Calculated properties

ωB97M-V/SMD//B3LYP-D4 run on the aqueous cleavage of the In-O bond of In(OH)2(H2O)-OGa(OH)2(H2O) (a cluster model of an oxide of In, Ga, Zn or Sn, such as IGZO or ITO) by HCl, 3 further explicit waters, etchant at 1 mol/L, its parts already together, a path on which the metal first binds the new group (remark: this method missed its lab check; the metal has fewer neighbors than in many solids, so may react far more easily than its film; the metal may hold too few waters; ωB97M-V's barriers on metals are below measured ones; forms with a further bridge, which can be much lower, were left out) finished: gas-phase electronic term ΔE‡_gas of the Gibbs energy of activation at 25 °C = 10.0 kJ/mol, implicit solvation term in ΔG‡ (25 °C) = 28.0 kJ/mol, ZPE correction to the activation free energy at 25 °C = -3.0 kJ/mol, thermal enthalpy component of the free energy barrier at 25 °C = -2.7 kJ/mol, entropic component of the activation free energy (−TΔS, 25 °C) = 4.5 kJ/mol
HSE run on hexagonal La2O3 (P-3m1), N on O's site, net spin 0 μB at charge +1 and 1 μB at charge 0, in a metastable form at charge 0 (remark: one charge is never the lowest (negative U); such energies were too low in their lab check) finished: vertical photoionisation energy for electron release from charge state 0 = 2.02 eV
rev-vdW-DF2 run on *CH₃CH₂OH → *CH₂CH₂OH + *H on Mo(110) predosed with bromine to 5.3 atoms nm⁻², 1.12 nm² surface supercell (remark: not checked against measurements; the layer rearranges into a higher form than its reference, and a lower one may exist) finished: Δ_rE for separately adsorbed species = -0.04 eV
GGA-PBEsol run on Si(100)-(2×1) surface made up of H–Si–Si–NH₂ dimers with all NH₂ groups on one side of the row, band of the wag of NH2 bonded to Si (the lower in wavenumber of 2 such; one mode per cell) at the reacting site after the step N-H* + MoO2Cl2 → N-MoO2Cl* + HCl, 1.2 nm² supercell (remark: not checked against measurements; the product may have lower forms) finished: IR intensity per cell from the dynamic dipole normal to the surface = 49 km/mol